Formula, Symmetry, System, Theory, Remark, γ_surf [J/m^2]
Ba2 In1 Se5 Sm1(113), Cmc21, -, r2SCAN+rVV10, may be polar, 0.7
Bi3 Pb5(114), I4/mcm, -, r2SCAN+rVV10, perhaps lowered by a distortion, 0.5
Ba3La4O9, R3, (10-17) surface, DFT (r2SCAN), -, 0.8
Au1 Cu8(110), I4/mmm, -, DFT (r2SCAN), -, 1.5
Ga1 Mg2 N4 Sb1(210), Pc, -, DFT (r2SCAN), may be polar, 1.9
Bi1 Ga7 Gd24 O48(11-1), Cm, -, DFT (r2SCAN), -, 1.2
In8W(PF6)7F6, P-1, (-111) surface, DFT (r2SCAN), -, 0.1
Ca2 O6 Ru1 Ti1(010), P21/c, -, DFT (r2SCAN), -, 1.4